Calculated properties

We ran HSE06 on S substituting for Te (site 2 of 3) in PtPd2Te6 [P-3m1] (1 in 24) and found that its mean density of states in a window of roughly ±0.4 eV centred on EF is 0.365 states/eV per atom.
When W7Mo5 [C2/m] is calculated with PET-OMat-S (machine-learned potential), the enthalpy of formation is -0.01 eV atom⁻¹.
When a lead substitutional on gallium (Pb_Ga) in ordered In0.75Ga0.25Te [Cmmm] (substituted fraction x = 1/4) is calculated with mTASK, the mean density of states in a window of roughly ±0.4 eV centred on EF is 0.380 states/eV per atom.
We ran r²SCAN on UVMoO6 [Cm] (remark: doubtful) and found that its mean density of states in a window of roughly ±0.4 eV centred on EF is 0.403 states/eV per atom and its spin polarization near the Fermi level is 99.41 %.
When an arsenic substitutional on niobium (As_Nb) in A15 Nb3Te (with 4.17% arsenic) is calculated with r²SCAN+SOC, the mean density of states in a window of roughly ±0.4 eV centred on EF is 0.521 states/eV per atom.
We ran LDA on a (110) slab of FeNiZn2 [P4/mmm] (5.5 Å thick film) and found that its mean density of states in a window of roughly ±0.2 eV centred on EF is 0.776 states/eV per atom, its spin polarization near the Fermi level is -53.17 % and its maximum local spin moment is 2.579 μ_B.
When the (11-20) surface of BaCuSb [P63/mmc] (4.5 Å film) is calculated with r²SCAN+D3(BJ), the surface formation energy is 0.79 J/m2.
When K3CuC4N4 [R3c] is calculated with GW (G₀W₀@r²SCAN), the calculated largest Eg near the Fermi energy is 6.525 eV and the calculated energy gap between occupied and unoccupied states is 6.525 eV.
We ran rev-vdW-DF2 on a neutral Au vacancy (site 4 of 4) in Au8Cu3 [C2/m] (33-atom cell, Cu-rich) (remark: doubtful: it includes the strain energy of another functional's geometry) and found that its E_f is 0.74 eV.
When HfZrMoS6 [P312] is calculated with r²SCAN, the calculated bandgap is 0.00 eV.
We ran PET-OMat-S (machine-learned potential) on an indium substitutional on germanium (In_Ge) (9-fold site) in LaNi6Ge4 [P-6m2] (substituted fraction x = 1/12) and found that its substitutional energy is 1.12 eV.
When a two-dimensional crystal of CdCl2-type CoCl2 (1 monolayer) is calculated with PBEsol, the maximum local spin moment is 2.517 μ_B.
When Fe4Pd5 [I4/mmm] is calculated with HISS (remark: doubtful: the cells may be in different spin or electronic states, so their differences needn't come from the stated change), the magnetization M is 1.61 μB per atom.
We ran PBEsol on a phosphorus substitutional on selenium (P_Se) in a sheet of TeSe2 (substituted fraction x = 1/24) (remark: doubtful: the moment doesn't fit the electron count, so bands are partly filled on this k-mesh) and found that its net μ_spin per cell is 0.845 μ_B and its maximum local spin moment is 0.036 μ_B.
When a neutral vacancy on the polonium sublattice (V_Po) in a sheet of RhPoBr (supercell of 36 atoms) is calculated with HSE06 (remark: doubtful), the E_vac − E_VBM is 5.25 eV.
When a neutral gallium-on-lithium antisite defect (Ga_Li) in LiRh4GaO8 [F-43m] (supercell of 56 atoms) is calculated with BLYP, the calculated largest Eg near the Fermi energy is 0.610 eV and the calculated energy gap between occupied and unoccupied states is 0.000 eV.